{"formula": "Si", "case": "complex formed by a substitutional tin dopant and a substitutional platinum dopant (SnSi–PtSi), charge +1, spin 1/2, about Cs symmetry", "xc": "r2SCAN on HSE06 geometries", "integrated spin density summed over all Pt sites [electrons]": 0.17, "integrated spin density summed over all Si sites [electrons]": 0.82, "integrated spin density summed over all Sn sites [electrons]": 0.01}